When a B substitutional complexed with a S substitutional (BGe–SGe) in alpha-Ge (at the measured lattice, charge 0, spin 1/2, about Cs symmetry, nucleus: Ge with 3 Ge at 2.42 to 2.43 Å, with the most spin) is calculated with DD-PBE0 on HSE06 geometries (remark: the isotropic part lacks core polarization), the isotropic ⁷³Ge hyperfine constant is -141 MHz and the anisotropic ⁷³Ge hyperfine coupling constant b (A∥ = a + 2b) is -19.3 MHz.

When Cu on Ge's site in rutile GeO2 (space group P42/mnm) (charge -2, spin 1/2, about C2h symmetry, nucleus: Ge with 6 O at 1.79 to 1.93 Å, 3.44 Å from the atom with the most spin, mean of 4 alike) is calculated with DD-PBE0 on HSE06 geometries (remark: the isotropic part lacks core polarization), the isotropic ⁷³Ge hyperfine constant is 0.91 MHz and the anisotropic ⁷³Ge hyperfine coupling constant b (A∥ = a + 2b) is -0.06 MHz.

When interstitial vanadium (V, which isn't a vacancy) in zinc-blende SiGe (space group F-43m) (an ordered alloy, charge +1, spin 2, about Td symmetry, nucleus: Ge with 4 Si at 2.40 Å, 6.21 Å from the atom with the most spin, mean of 24 alike) is calculated with DFT-HSE06 (remark: the ground state is unsure; a mean over unlike nuclei or directions; the isotropic part lacks core polarization), the isotropic ⁷³Ge hyperfine constant is -0.45 MHz and the anisotropic ⁷³Ge hyperfine coupling constant b (A∥ = a + 2b) is -0.04 MHz.